First-principles data

amorphous SiO2 with 4.1 OH/nm², reaction O-H* + Ru(tmm)(CO)3 → O-Ru(CO)3(tmm·H)* (Ru(tmm)(CO)3 = tricarbonyl(trimethylenemethane)ruthenium) at a full inhibitor layer of CF3COOH (bound by CF3COOH + OH* → C2O2F3* + H2O; 3.4 per nm²), less one molecule per cell,, surface cell area 1.45 nm²
functional: optB88-vdW//r²SCAN+rVV10
remark: not checked against measurements; from a constrained structure, not a true saddle; one patch of a glass that a learned potential made; the slab has a lower form
apparent activation energy relative to the separated reactants: 0.44 eV
reaction barrier from the adsorbed state: 1.24 eV
change in transition-state energy due to the inhibitor (inhibited − uninhibited, most favorable site on each): 0.54 eV